Q: What does HSE06 give for the Fe–Li complex (Fe_{Ga}–Li_{Ga}) in wurtzite GaN in No. 186 (charge 0, spin 5/2, about C1 symmetry, nucleus: Ga with 4 N at 1.94 to 1.95 Å, 3.21 Å from the atom with the most spin) (remark: the ground state is unsure; may be spin-contaminated; the isotropic part lacks core polarization)?
A: The isotropic hyperfine parameter a(⁶⁹Ga) is 19.9 MHz and the Ga-69 dipolar hyperfine constant A_dip (A∥ = A_iso + 2A_dip) is 1.70 MHz.

Q: What does DD-PBE0 on HSE06 geometries give for the Cl–Li complex (Cl_{O}–Li_{Ga}) in monoclinic Ga2O3 (charge +1, spin 1, on the Ga site with 4 O at a mean 1.84 Å and the O site with 3 Ga at a mean 1.91 Å, about Cs symmetry, nucleus: Ga with 6 O at 1.93 to 2.07 Å, 1.99 Å from the atom with the most spin, mean of 2 alike) (remark: the isotropic part lacks core polarization)?
A: The isotropic hyperfine parameter a(⁶⁹Ga) is -28.8 MHz and the Ga-69 dipolar hyperfine constant A_dip (A∥ = A_iso + 2A_dip) is -0.26 MHz.